Calculated properties

a-InGaZnO4 (cooling rate 3 K/ps), Zn atom (bonded to 4 O; 3.53 Å from the defect) at interstitial H (charge -1; as a hydroxyl; nearest metals Ga at 2.4 Å, In at 2.5 Å, Zn at 2.6 Å, In at 2.6 Å and Ga at 3.5 Å)
functional: HSE06 on r2SCAN geometries
remark: such values missed their lab check; a learned potential made the glass; metals trap two of the electrons, and in HSE06 such forms are almost never as stable as charge +1; includes a lasting rearrangement of the glass
QCC C_Q for Zn-67: -25.8 MHz

amorphous In-Zn oxide (In:Zn = 1:3), Zn atom (bonded to 4 O; 3.79 Å from the defect) at interstitial H (charge -1; as a hydroxyl; nearest metals Zn at 2.2 Å, Zn at 2.3 Å, In at 2.5 Å, In at 2.6 Å and In at 2.6 Å)
functional: HSE06 on r2SCAN geometries
remark: such values missed their lab check; a learned potential made the glass; it may ionize in a larger cell; metals trap two of the electrons, and in HSE06 such forms are almost never as stable as charge +1; includes a lasting rearrangement of the glass
QCC C_Q for Zn-67: 22.4 MHz

amorphous 1:1:4 indium-gallium-zinc oxide, Zn atom (bonded to 4 O; 3.30 Å from the defect) at an O vacancy (charge 0; the missing O was bonded to 4 Zn; nearest metals Zn at 1.5 Å, Zn at 1.8 Å, Zn at 1.9 Å, Zn at 2.8 Å and Zn at 3.3 Å)
functional: HSE06 on r2SCAN geometries
remark: such values missed their lab check; a learned potential made the glass
QCC C_Q for Zn-67: 25.1 MHz

amorphous 1:3:2 indium-gallium-zinc oxide, Zn atom (bonded to 3 O; to 4 O without the defect; 2.65 Å from the defect) at an O vacancy (charge 0; the missing O was bonded to 2 Ga and 1 Zn; nearest metals Ga at 1.5 Å, Ga at 1.8 Å, Zn at 2.7 Å, Ga at 3.4 Å and Zn at 3.5 Å)
functional: r2SCAN meta-GGA
remark: such values missed their lab check; a learned potential made the glass
QCC C_Q for Zn-67: 52.7 MHz
asymmetry parameter of the nuclear quadrupole interaction: 0.07

amorphous 1:1:2 indium-gallium-zinc oxide, Zn atom (bonded to 4 O; 3.88 Å from the defect) at an O vacancy holding one H (charge -1; as H on metal; the missing O was bonded to 1 Ga and 2 Zn; nearest metals Zn at 1.6 Å, Zn at 1.9 Å, Ga at 2.0 Å, Zn at 2.9 Å and Ga at 3.3 Å)
functional: HSE06 on r2SCAN geometries
remark: such values missed their lab check; a learned potential made the glass; it may ionize in a larger cell; metals trap two of the electrons, and in HSE06 such forms are almost never as stable as charge +1
QCC C_Q for Zn-67: -13.5 MHz

amorphous indium zinc oxide with an atomic In:Zn ratio of 1:5, Zn atom (bonded to 4 O; 2.25 Å from the defect) at an O vacancy (charge +2; the missing O was bonded to 4 Zn; nearest metals Zn at 1.9 Å, Zn at 2.3 Å, Zn at 2.3 Å, Zn at 2.6 Å and Zn at 3.1 Å)
functional: r2SCAN meta-GGA
remark: such values missed their lab check; a learned potential made the glass
QCC C_Q for Zn-67: 29.4 MHz
asymmetry parameter of the nuclear quadrupole interaction: 0.27